Compound  Symmetry  Case  Functional  Result
rhombohedral MgCN2  R-3m  +2.25% shear strain between [11-20] and [1-100]  GW (G₀W₀@r2SCAN)  calculated band-gap energy 6.5 eV
rhombohedral CuNiSr2  R3m  -  DFT-PBEsol  lowest optical phonon frequency at Γ (imaginary shown as negative) 75.06 1/cm; ab-plane electron-phonon resistivity at 300 K 11.65 μΩ cm; e-ph resistivity at 300 K (I ∥ c) 13.05 μΩ cm; electron-phonon coupling parameter 0.157; electronic mean free path at T = 300 K 14.50 nm
tetragonal Al3GaIn2As6  P-4m2  -  AK13  calculated band-gap energy 1.8 eV
orthorhombic Li2H6SO3  Amm2  -  r2SCAN+D3(BJ)  ΔHf -1.2 eV atom⁻¹